Calculated properties

Compound  Space group  Method  Remark  E_mix (ref. Y2Al3 and Y2Zn3, both Cmcm) [meV/atom]
Y4Al5Zn  Amm2  HSE  doubtful: it includes the strain energy of another functional's geometry  -8.204